formula, space group, case, method, effective mass of electrons [m0]
ordered Mg₀.₂₅Cd₀.₂₅Zn₀.₅S, P3m1, -0.75% uniaxial strain parallel to [11-20], PBE, 0.18
ZrTiSnS₆, -, "atomically thin sheet, in the ZrTiSnSe₆ lattice", PBEsol, 0.85
ordered TlMg₀.₅Zn₀.₅H₃, Fm-3m, -, LDA, 0.24
CaTiO₂Te, P4/mmm, -, PBE, 0.42
PbSi₃C₄, Pmm2, -, GFN1-xTB (tight binding), 0.39
KCoO2, Cmme, "+2% biaxial strain in the (110) plane, other dimensions held", PBEsol, 2.90
SnPBr, P3m1, -, LDA, 0.39
CaBaO4, P21/c, -, PBEsol, 0.84